Computed values

With r2SCAN+rVV10, we obtain for cubic GaMo4Te8 (F-43m) a magnitude of the Mo spin magnetic moment with spin-orbit coupling of 0.21 μ_B and a total spin moment M_spin with spin–orbit coupling (SOC) of 0.98 μB per formula unit.

Calculations on orthorhombic AlLaPd (Pbcm) with r²SCAN yield a density of states at the Fermi level of 0.74 per eV per atom.

Calculations on CrSnF4 (I41md) with r2SCAN+U yield a magnitude of the Cr spin magnetic moment with spin-orbit coupling of 3.16 μ_B and a total spin moment M_spin with spin–orbit coupling (SOC) of 4.00 μB per formula unit.

With r²SCAN, we obtain for cubic AuHgMgSc (F-43m) a minimum magnesium–gold bond distance d_min of 2.93 Å, a minimum magnesium–mercury bond distance d_min of 2.93 Å and a minimum scandium–gold bond distance d_min of 2.93 Å.